Relaxed structures from a DFT study of an ordered alloy with Y on 1 of 8 In sites in InP (F-43m); neutral In7YP8 cell of symmetry F-43m, in tension along [111]

They can include metastable forms, forms that only their symmetry keeps from distorting, and reference structures, such as a clean host or a free molecule. Many lattices were held, and may come from another functional.

The crystal with its guest (In7YP8), relaxed in r2SCAN with the lattice free:
{"group": "R3m", "cell": {"a": 8.432, "c": 20.656}, "sites": [["In", "3a", 0, 0, 0.5], ["In", "9b", 0.0009, 0.5005, 0.4998], ["In", "9b", 0.1671, 0.3341, 0.3335], ["P", "3a", 0, 0, 0.3749], ["P", "3a", 0, 0, 0.871], ["P", "9b", 0.0003, 0.5002, 0.875], ["P", "9b", 0.0111, 0.5055, 0.3764], ["Y", "3a", 0, 0, 0.0001]]}

The crystal with its guest (In7YP8), relaxed in r2SCAN with its tensile strain held at 1% and its other strains free:
{"group": "R3m", "cell": {"a": 8.409, "c": 20.861}, "sites": [["In", "3a", 0, 0, 0.4998], ["In", "9b", 0.0004, 0.5002, 0.4994], ["In", "9b", 0.1671, 0.3342, 0.3334], ["P", "3a", 0, 0, 0.3754], ["P", "3a", 0, 0, 0.8705], ["P", "9b", 0.0003, 0.5002, 0.8755], ["P", "9b", 0.0101, 0.5051, 0.3768], ["Y", "3a", 0, 0, 0.9987]]}

The crystal with its guest (In7YP8), relaxed in r2SCAN with its tensile strain held at 2.5% and its other strains free:
{"group": "R3m", "cell": {"a": 8.377, "c": 21.171}, "sites": [["In", "3a", 0, 0, 0.4997], ["In", "9b", 0.1667, 0.3334, 0.8322], ["In", "9b", 0.1672, 0.3343, 0.3333], ["P", "3a", 0, 0, 0.3761], ["P", "3a", 0, 0, 0.8701], ["P", "9b", 0.0004, 0.5002, 0.8761], ["P", "9b", 0.0085, 0.5042, 0.3774], ["Y", "3a", 0, 0, 0.997]]}

The crystal with its guest (In7YP8), relaxed in r2SCAN with its tensile strain held at 5% and its other strains free:
{"group": "R3m", "cell": {"a": 8.326, "c": 21.687}, "sites": [["In", "3a", 0, 0, 0.4997], ["In", "9b", 0.167, 0.3341, 0.8315], ["In", "9b", 0.1672, 0.3344, 0.3333], ["P", "3a", 0, 0, 0.377], ["P", "3a", 0, 0, 0.8694], ["P", "9b", 0.0007, 0.5004, 0.8769], ["P", "9b", 0.0061, 0.503, 0.3781], ["Y", "3a", 0, 0, 0.9945]]}

The crystal with its guest (In7YP8), relaxed in r2SCAN with its tensile strain held at 7.5% and its other strains free:
{"group": "R3m", "cell": {"a": 8.282, "c": 22.204}, "sites": [["In", "3a", 0, 0, 0.5001], ["In", "9b", 0.0009, 0.5004, 0], ["In", "9b", 0.0012, 0.5006, 0.5025], ["P", "3a", 0, 0, 0.131], ["P", "3a", 0, 0, 0.6222], ["P", "9b", 0.1672, 0.3345, 0.456], ["P", "9b", 0.1686, 0.3371, 0.9547], ["Y", "3a", 0, 0, 0.0075]]}

The crystal with its guest (In7YP8), relaxed in r2SCAN with its tensile strain held at 10% and its other strains free:
{"group": "R3m", "cell": {"a": 8.244, "c": 22.72}, "sites": [["In", "3a", 0, 0, 0.4998], ["In", "9b", 0.0009, 0.5004, 0.9998], ["In", "9b", 0.0012, 0.5006, 0.503], ["P", "3a", 0, 0, 0.131], ["P", "3a", 0, 0, 0.6218], ["P", "9b", 0.1674, 0.3348, 0.4558], ["P", "9b", 0.1676, 0.3352, 0.9543], ["Y", "3a", 0, 0, 0.0087]]}

The crystal with its guest (In7YP8), relaxed in r2SCAN with its tensile strain held at 12.5% and its other strains free:
{"group": "R3m", "cell": {"a": 8.216, "c": 23.237}, "sites": [["In", "3a", 0, 0, 0.4989], ["In", "9b", 0.0009, 0.5005, 0.999], ["In", "9b", 0.0018, 0.5009, 0.5034], ["P", "3a", 0, 0, 0.1319], ["P", "3a", 0, 0, 0.6213], ["P", "9b", 0.0009, 0.5004, 0.6209], ["P", "9b", 0.1678, 0.3355, 0.4558], ["Y", "3a", 0, 0, 0.0105]]}

The crystal with its guest (In7YP8), relaxed in r2SCAN with its tensile strain held at 17.5% and its other strains free:
{"group": "R3m", "cell": {"a": 8.195, "c": 24.269}, "sites": [["In", "3a", 0, 0, 0.4967], ["In", "9b", 0.0021, 0.501, 0.993], ["In", "9b", 0.0043, 0.5021, 0.5041], ["P", "3a", 0, 0, 0.1343], ["P", "3a", 0, 0, 0.6211], ["P", "9b", 0.0092, 0.5046, 0.6215], ["P", "9b", 0.1685, 0.3369, 0.4591], ["Y", "3a", 0, 0, 0.0148]]}

The crystal with its guest (In7YP8), relaxed in r2SCAN with its tensile strain held at 15% and its other strains free:
{"group": "R3m", "cell": {"a": 8.199, "c": 23.753}, "sites": [["In", "3a", 0, 0, 0.5022], ["In", "9b", 0.1672, 0.3345, 0.3365], ["In", "9b", 0.1682, 0.3363, 0.8297], ["P", "3a", 0, 0, 0.3789], ["P", "3a", 0, 0, 0.8671], ["P", "9b", 0.0029, 0.5014, 0.8765], ["P", "9b", 0.1689, 0.3378, 0.7122], ["Y", "3a", 0, 0, 0.9875]]}

The crystal with its guest (In7YP8), relaxed in r2SCAN with its tensile strain held at 16.88% and its other strains free:
{"group": "R3m", "cell": {"a": 8.193, "c": 24.141}, "sites": [["In", "3a", 0, 0, 0.4965], ["In", "9b", 0.0014, 0.5007, 0.9946], ["In", "9b", 0.0038, 0.5019, 0.504], ["P", "3a", 0, 0, 0.1339], ["P", "3a", 0, 0, 0.6212], ["P", "9b", 0.0074, 0.5037, 0.6215], ["P", "9b", 0.1685, 0.337, 0.4581], ["Y", "3a", 0, 0, 0.0141]]}

The crystal with its guest (In7YP8), relaxed in r2SCAN with its tensile strain held at 16.25% and its other strains free:
{"group": "R3m", "cell": {"a": 8.195, "c": 24.011}, "sites": [["In", "3a", 0, 0, 0.5027], ["In", "9b", 0.1674, 0.3348, 0.338], ["In", "9b", 0.1685, 0.3369, 0.8295], ["P", "3a", 0, 0, 0.3789], ["P", "3a", 0, 0, 0.8663], ["P", "9b", 0.0032, 0.5016, 0.8757], ["P", "9b", 0.1699, 0.3399, 0.712], ["Y", "3a", 0, 0, 0.9864]]}

The crystal with its guest (In7YP8), relaxed in r2SCAN with its tensile strain held at 15.75% and its other strains free:
{"group": "R3m", "cell": {"a": 8.196, "c": 23.908}, "sites": [["In", "3a", 0, 0, 0.4977], ["In", "9b", 0.0014, 0.5007, 0.996], ["In", "9b", 0.0034, 0.5017, 0.5037], ["P", "3a", 0, 0, 0.1334], ["P", "3a", 0, 0, 0.6211], ["P", "9b", 0.0057, 0.5029, 0.6212], ["P", "9b", 0.1682, 0.3363, 0.4573], ["Y", "3a", 0, 0, 0.0132]]}

The crystal with its guest (In7YP8), relaxed in PBEsol with the lattice free:
{"group": "F-43m", "cell": {"a": 11.861}, "sites": [["In", "4b", 0, 0, 0.5], ["In", "24g", 0.0005, 0.25, 0.25], ["P", "16e", 0.1251, 0.1251, 0.6251], ["P", "16e", 0.1289, 0.1289, 0.1289], ["Y", "4a", 0, 0, 0]]}

The crystal with its guest (In7YP8), relaxed in PBEsol with its tensile strain held at 1% and its other strains free:
{"group": "R3m", "cell": {"a": 8.363, "c": 20.75}, "sites": [["In", "3a", 0, 0, 0.5002], ["In", "9b", 0.0007, 0.5003, 0], ["In", "9b", 0.1668, 0.3336, 0.8339], ["P", "3a", 0, 0, 0.1293], ["P", "3a", 0, 0, 0.6246], ["P", "9b", 0.1668, 0.3336, 0.4578], ["P", "9b", 0.1715, 0.3429, 0.9565], ["Y", "3a", 0, 0, 0.0013]]}

The crystal with its guest (In7YP8), relaxed in PBEsol with its tensile strain held at 2.5% and its other strains free:
{"group": "R3m", "cell": {"a": 8.329, "c": 21.058}, "sites": [["In", "3a", 0, 0, 0.4997], ["In", "9b", 0.1668, 0.3337, 0.8323], ["In", "9b", 0.1671, 0.3342, 0.3333], ["P", "3a", 0, 0, 0.3761], ["P", "3a", 0, 0, 0.8701], ["P", "9b", 0.0004, 0.5002, 0.8762], ["P", "9b", 0.0077, 0.5039, 0.3774], ["Y", "3a", 0, 0, 0.9967]]}

The crystal with its guest (In7YP8), relaxed in PBEsol with its tensile strain held at 5% and its other strains free:
{"group": "R3m", "cell": {"a": 8.274, "c": 21.572}, "sites": [["In", "3a", 0, 0, 0.5004], ["In", "9b", 0.001, 0.5005, 0.0002], ["In", "9b", 0.0012, 0.5006, 0.5018], ["P", "3a", 0, 0, 0.1307], ["P", "3a", 0, 0, 0.6228], ["P", "9b", 0.167, 0.334, 0.4562], ["P", "9b", 0.1692, 0.3383, 0.9551], ["Y", "3a", 0, 0, 0.006]]}

The crystal with its guest (In7YP8), relaxed in PBEsol with its tensile strain held at 7.5% and its other strains free:
{"group": "R3m", "cell": {"a": 8.228, "c": 22.085}, "sites": [["In", "3a", 0, 0, 0.4998], ["In", "9b", 0.1671, 0.3342, 0.3332], ["In", "9b", 0.1674, 0.3348, 0.8308], ["P", "3a", 0, 0, 0.3781], ["P", "3a", 0, 0, 0.8689], ["P", "9b", 0.0011, 0.5006, 0.8776], ["P", "9b", 0.0025, 0.5013, 0.3788], ["Y", "3a", 0, 0, 0.992]]}

The crystal with its guest (In7YP8), relaxed in PBEsol with its tensile strain held at 10% and its other strains free:
{"group": "R3m", "cell": {"a": 8.186, "c": 22.599}, "sites": [["In", "3a", 0, 0, 0.4999], ["In", "9b", 0.0006, 0.5003, 0.0001], ["In", "9b", 0.0015, 0.5007, 0.5032], ["P", "3a", 0, 0, 0.131], ["P", "3a", 0, 0, 0.6213], ["P", "9b", 0.1669, 0.3337, 0.9541], ["P", "9b", 0.1675, 0.3351, 0.4555], ["Y", "3a", 0, 0, 0.0092]]}

The crystal with its guest (In7YP8), relaxed in PBEsol with its tensile strain held at 12.5% and its other strains free:
{"group": "R3m", "cell": {"a": 8.151, "c": 23.112}, "sites": [["In", "3a", 0, 0, 0.4993], ["In", "9b", 0.0007, 0.5004, 0.9994], ["In", "9b", 0.0023, 0.5011, 0.5037], ["P", "3a", 0, 0, 0.1319], ["P", "3a", 0, 0, 0.6208], ["P", "9b", 0.0026, 0.5013, 0.6206], ["P", "9b", 0.1678, 0.3356, 0.4553], ["Y", "3a", 0, 0, 0.0112]]}

The crystal with its guest (In7YP8), relaxed in PBEsol with its tensile strain held at 15% and its other strains free:
{"group": "R3m", "cell": {"a": 8.128, "c": 23.626}, "sites": [["In", "3a", 0, 0, 0.5017], ["In", "9b", 0.167, 0.3341, 0.3354], ["In", "9b", 0.1683, 0.3366, 0.8293], ["P", "3a", 0, 0, 0.3795], ["P", "3a", 0, 0, 0.867], ["P", "9b", 0.0031, 0.5015, 0.8777], ["P", "9b", 0.1698, 0.3396, 0.7126], ["Y", "3a", 0, 0, 0.9869]]}

The crystal with its guest (In7YP8), relaxed in PBEsol with its tensile strain held at 17.5% and its other strains free:
{"group": "R3m", "cell": {"a": 8.122, "c": 24.14}, "sites": [["In", "3a", 0, 0, 0.503], ["In", "9b", 0.1674, 0.3349, 0.3387], ["In", "9b", 0.1689, 0.3377, 0.8289], ["P", "3a", 0, 0, 0.38], ["P", "3a", 0, 0, 0.8657], ["P", "9b", 0.0041, 0.502, 0.8757], ["P", "9b", 0.1723, 0.3446, 0.7123], ["Y", "3a", 0, 0, 0.9846]]}

The crystal with its guest (In7YP8), relaxed in PBEsol with its tensile strain held at 20% and its other strains free:
{"group": "R3m", "cell": {"a": 8.148, "c": 24.653}, "sites": [["In", "3a", 0, 0, 0.4981], ["In", "9b", 0.1696, 0.3392, 0.3497], ["In", "9b", 0.1707, 0.3414, 0.8281], ["P", "3a", 0, 0, 0.383], ["P", "3a", 0, 0, 0.8623], ["P", "9b", 0.0007, 0.5003, 0.8693], ["P", "9b", 0.1782, 0.3564, 0.712], ["Y", "3a", 0, 0, 0.9793]]}

The crystal with its guest (In7YP8), relaxed in PBEsol with its tensile strain held at 16.05% and its other strains free:
{"group": "R3m", "cell": {"a": 8.124, "c": 23.842}, "sites": [["In", "3a", 0, 0, 0.5021], ["In", "9b", 0.1672, 0.3344, 0.3368], ["In", "9b", 0.1686, 0.3371, 0.8291], ["P", "3a", 0, 0, 0.3798], ["P", "3a", 0, 0, 0.8665], ["P", "9b", 0.0034, 0.5017, 0.8768], ["P", "9b", 0.1709, 0.3417, 0.7125], ["Y", "3a", 0, 0, 0.9859]]}

The crystal with its guest (In7YP8), relaxed in RPBE with the lattice free:
{"group": "F-43m", "cell": {"a": 12.136}, "sites": [["In", "4b", 0, 0, 0.5], ["In", "24g", 0.0009, 0.25, 0.25], ["P", "16e", 0.1251, 0.1251, 0.6251], ["P", "16e", 0.1284, 0.1284, 0.1284], ["Y", "4a", 0, 0, 0]]}

The crystal with its guest (In7YP8), relaxed in RPBE with its tensile strain held at 1% and its other strains free:
{"group": "R3m", "cell": {"a": 8.56, "c": 21.231}, "sites": [["In", "3a", 0, 0, 0.4999], ["In", "9b", 0.0009, 0.5004, 0.4994], ["In", "9b", 0.1673, 0.3346, 0.3335], ["P", "3a", 0, 0, 0.3753], ["P", "3a", 0, 0, 0.8713], ["P", "9b", 0.0003, 0.5002, 0.8754], ["P", "9b", 0.0082, 0.5041, 0.3765], ["Y", "3a", 0, 0, 0.9989]]}

The crystal with its guest (In7YP8), relaxed in RPBE with its tensile strain held at 2.5% and its other strains free:
{"group": "R3m", "cell": {"a": 8.53, "c": 21.546}, "sites": [["In", "3a", 0, 0, 0.4998], ["In", "9b", 0.0005, 0.5003, 0.4989], ["In", "9b", 0.1673, 0.3346, 0.3334], ["P", "3a", 0, 0, 0.3759], ["P", "3a", 0, 0, 0.8709], ["P", "9b", 0.0004, 0.5002, 0.876], ["P", "9b", 0.0068, 0.5034, 0.377], ["Y", "3a", 0, 0, 0.9973]]}

The crystal with its guest (In7YP8), relaxed in RPBE with its tensile strain held at 5% and its other strains free:
{"group": "R3m", "cell": {"a": 8.484, "c": 22.072}, "sites": [["In", "3a", 0, 0, 0.5], ["In", "9b", 0.1667, 0.3335, 0.8315], ["In", "9b", 0.1672, 0.3344, 0.3334], ["P", "3a", 0, 0, 0.3769], ["P", "3a", 0, 0, 0.8704], ["P", "9b", 0.0008, 0.5004, 0.8766], ["P", "9b", 0.0045, 0.5023, 0.3776], ["Y", "3a", 0, 0, 0.9949]]}

The crystal with its guest (In7YP8), relaxed in RPBE with its tensile strain held at 7.5% and its other strains free:
{"group": "R3m", "cell": {"a": 8.445, "c": 22.597}, "sites": [["In", "3a", 0, 0, 0.5001], ["In", "9b", 0.1669, 0.3337, 0.8311], ["In", "9b", 0.1672, 0.3345, 0.3336], ["P", "3a", 0, 0, 0.3773], ["P", "3a", 0, 0, 0.8701], ["P", "9b", 0.0011, 0.5005, 0.8769], ["P", "9b", 0.0025, 0.5012, 0.3781], ["Y", "3a", 0, 0, 0.9934]]}

The crystal with its guest (In7YP8), relaxed in RPBE with its tensile strain held at 10% and its other strains free:
{"group": "R3m", "cell": {"a": 8.412, "c": 23.123}, "sites": [["In", "3a", 0, 0, 0.5008], ["In", "9b", 0.1671, 0.3342, 0.8306], ["In", "9b", 0.1671, 0.3343, 0.3341], ["P", "3a", 0, 0, 0.3779], ["P", "3a", 0, 0, 0.8695], ["P", "9b", 0.0003, 0.5002, 0.3783], ["P", "9b", 0.0016, 0.5008, 0.877], ["Y", "3a", 0, 0, 0.9917]]}

The crystal with its guest (In7YP8), relaxed in RPBE with its tensile strain held at 12.5% and its other strains free:
{"group": "R3m", "cell": {"a": 8.39, "c": 23.648}, "sites": [["In", "3a", 0, 0, 0.5017], ["In", "9b", 0.1672, 0.3344, 0.3353], ["In", "9b", 0.1675, 0.3349, 0.8304], ["P", "3a", 0, 0, 0.3779], ["P", "3a", 0, 0, 0.8688], ["P", "9b", 0.0021, 0.5011, 0.8766], ["P", "9b", 0.1678, 0.3356, 0.7116], ["Y", "3a", 0, 0, 0.99]]}

The crystal with its guest (In7YP8), relaxed in RPBE with its tensile strain held at 15% and its other strains free:
{"group": "R3m", "cell": {"a": 8.379, "c": 24.174}, "sites": [["In", "3a", 0, 0, 0.4971], ["In", "9b", 0.0017, 0.5009, 0.9952], ["In", "9b", 0.0029, 0.5014, 0.503], ["P", "3a", 0, 0, 0.1323], ["P", "3a", 0, 0, 0.6223], ["P", "9b", 0.0061, 0.5031, 0.6222], ["P", "9b", 0.168, 0.336, 0.4583], ["Y", "3a", 0, 0, 0.0121]]}

The crystal with its guest (In7YP8), relaxed in RPBE with its tensile strain held at 17.5% and its other strains free:
{"group": "R3m", "cell": {"a": 8.384, "c": 24.699}, "sites": [["In", "3a", 0, 0, 0.5005], ["In", "9b", 0.1687, 0.3374, 0.3445], ["In", "9b", 0.1694, 0.3388, 0.8302], ["P", "3a", 0, 0, 0.3793], ["P", "3a", 0, 0, 0.8657], ["P", "9b", 0.001, 0.5005, 0.8711], ["P", "9b", 0.1731, 0.3461, 0.7109], ["Y", "3a", 0, 0, 0.9844]]}

The crystal with its guest (In7YP8), relaxed in RPBE with its tensile strain held at 16.25% and its other strains free:
{"group": "R3m", "cell": {"a": 8.378, "c": 24.437}, "sites": [["In", "3a", 0, 0, 0.503], ["In", "9b", 0.1679, 0.3357, 0.3404], ["In", "9b", 0.1685, 0.3371, 0.8302], ["P", "3a", 0, 0, 0.3779], ["P", "3a", 0, 0, 0.8669], ["P", "9b", 0.0027, 0.5014, 0.8737], ["P", "9b", 0.171, 0.342, 0.711], ["Y", "3a", 0, 0, 0.9865]]}

The crystal with its guest (In7YP8), relaxed in RPBE with its tensile strain held at 15.62% and its other strains free:
{"group": "R3m", "cell": {"a": 8.377, "c": 24.304}, "sites": [["In", "3a", 0, 0, 0.4969], ["In", "9b", 0.002, 0.501, 0.9943], ["In", "9b", 0.0033, 0.5016, 0.5031], ["P", "3a", 0, 0, 0.1327], ["P", "3a", 0, 0, 0.6221], ["P", "9b", 0.0073, 0.5037, 0.6223], ["P", "9b", 0.1681, 0.3361, 0.4589], ["Y", "3a", 0, 0, 0.0128]]}

The crystal with its guest (In7YP8), relaxed in RPBE with its tensile strain held at 13.9% and its other strains free:
{"group": "R3m", "cell": {"a": 8.381, "c": 23.943}, "sites": [["In", "3a", 0, 0, 0.4979], ["In", "9b", 0.0016, 0.5008, 0.9965], ["In", "9b", 0.0024, 0.5012, 0.503], ["P", "3a", 0, 0, 0.1318], ["P", "3a", 0, 0, 0.622], ["P", "9b", 0.0045, 0.5023, 0.6219], ["P", "9b", 0.1678, 0.3356, 0.4576], ["Y", "3a", 0, 0, 0.0113]]}
